Within PBEsol, Ga<sub>2</sub>SbTe<sub>4</sub> (space group I4/m) (remark: without LO-TO splitting) is found to have a top zone-centre optical mode of 218 cm⁻¹. Within PET-OMat-S (machine-learned potential), Ag<sub>4</sub>As<sub>2</sub>Ca (space group R-3m) (remark: without LO-TO splitting) is found to have a top zone-centre optical mode of 173 cm⁻¹. AgPd<sub>5</sub>Ta<sub>4</sub> (space group Cmmm) was studied in PBEsol (remark: without LO-TO splitting), where its top zone-centre optical mode equals 203 cm⁻¹. Within PBEsol, BaInGa2Ge (space group Imm2) (remark: without LO-TO splitting) is found to have a top zone-centre optical mode of 208 cm⁻¹.